[AM05] Al7Pd2Hf3 in #12, neutral hafnium vacancy (16-fold site), 36-atom cell, from the pure elements (remark: doubtful: it includes the strain energy of another functional's geometry): formation energy = 3.80 eV
[LAK] Al6CoRh3Ru2 in #139, neutral ruthenium on the rhodium site (site 2 of 2), 24-atom cell, from the pure elements (remark: doubtful: it includes the strain energy of another functional's geometry): formation energy = 0.61 eV
[SevenNet-l3i5 (machine-learned potential)] Ba3SiO in Pnma, neutral Cu interstitial, 40-atom cell, from the pure elements (remark: doubtful: it relaxed to a cell whose proportions differ from the given one's by over 8%): formation energy = 0.54 eV
[r²SCAN+SOC] Ga7P2Sb5 in #8, neutral antimony on the phosphorus site (site 1 of 2), 42-atom cell, from the pure elements (remark: doubtful: it includes the strain energy of another functional's geometry): formation energy = 0.06 eV
[r²SCAN+SOC] La2NiGa10 in I4/mmm, neutral Ga vacancy (site 3 of 4), 26-atom cell, from the pure elements (remark: doubtful: it includes the strain energy of another functional's geometry): formation energy = 0.85 eV
[DFT (r2SCAN)] Sn2Tl2S3 in #15, neutral tin on the thallium site, 28-atom cell, from the pure elements: formation energy = 0.94 eV
[vdW-DF3-opt1] Ga2V5Si in #69, neutral silicon on the gallium site, 32-atom cell, from the pure elements (remark: doubtful: it includes the strain energy of another functional's geometry): formation energy = -1.03 eV
[rMS-RPBEl] WRhPt14 in P4/mmm, neutral Pt vacancy (site 2 of 5), 32-atom cell, from the pure elements (remark: doubtful: it includes the strain energy of another functional's geometry): formation energy = 1.01 eV
[hybrid DFT (HSE06)] Al3TaLaSr3O12 in #38, neutral strontium vacancy (site 1 of 2), 40-atom cell, from the pure elements (remark: doubtful: it includes the strain energy of another functional's geometry): formation energy = 10.41 eV
[HSE06+D3(BJ)] Pt2Sn2TaSe10 in #164, neutral tin on the platinum site, 45-atom cell, from the pure elements (remark: doubtful: it includes the strain energy of another functional's geometry): formation energy = -0.29 eV
[DFT (PBEsol)] CrTlF6 in #148, neutral chromium on the thallium site, 32-atom cell, from the pure elements: formation energy = -2.73 eV
[DFT (PBEsol)] Zn4Cd4S5Te3 in #156, neutral tellurium vacancy (next to 1 Cd and 3 Zn), 48-atom cell, from the pure elements: formation energy = 2.70 eV
[DFT (LDA)] RbCsTe in #129, neutral rubidium on the cesium site, 24-atom cell, from the pure elements (remark: doubtful: it includes the strain energy of another functional's geometry): formation energy = 0.17 eV
[DFT (r2SCAN)] LaKGeS4 in #4, neutral germanium on the sulfur site (site 3 of 4), 28-atom cell, from the pure elements: formation energy = 4.05 eV
[PET-OMat-S (machine-learned potential)] Sn2Pb5S5Se2 in #8, neutral selenium on the sulfur site (site 2 of 5), 42-atom cell, from the pure elements: formation energy = 0.02 eV
[BEEF-vdW] AlZnY2 in #38, neutral interstitial yttrium, 24-atom cell, from the pure elements (remark: doubtful: it includes the strain energy of another functional's geometry): formation energy = 2.29 eV
[PET-OMat-S (machine-learned potential)] InPtCoHf in #160, neutral hafnium on the cobalt site, 32-atom cell, from the pure elements: formation energy = 1.45 eV
[vdW-DF3-opt1] YCu3Al2 in Cmcm, neutral Al-on-Y antisite, 24-atom cell, from the pure elements (remark: doubtful: it includes the strain energy of another functional's geometry): formation energy = 2.01 eV
[r²SCAN+SOC] AlGa4Sb5 in #119, neutral aluminum vacancy, 50-atom cell, from the pure elements (remark: doubtful: it includes the strain energy of another functional's geometry): formation energy = 2.71 eV
[DFT (PBEsol)] HgNa2Br4 in #65, neutral sodium vacancy, 28-atom cell, from the pure elements: formation energy = 3.97 eV
[DFT (r2SCAN)] CrInS3, neutral sulfur vacancy (next to 1 Cr and 2 In) in a sheet, 20-atom cell, from the pure elements: formation energy = 1.84 eV
[DFT (PBEsol)] YbSi3 in #139, neutral ytterbium vacancy (12-fold site), 64-atom cell, Yb-rich: formation energy = 3.09 eV
[r²SCAN+rVV10] V3WSeTe7 in #8, neutral tellurium vacancy (site 5 of 7), 36-atom cell, from the pure elements: formation energy = 0.54 eV
[WC] Mo3W2TaC3 in #8, neutral carbon vacancy (next to 2 Mo, 2 Ta and 2 W), 27-atom cell, from the pure elements (remark: doubtful: it includes the strain energy of another functional's geometry): formation energy = 1.34 eV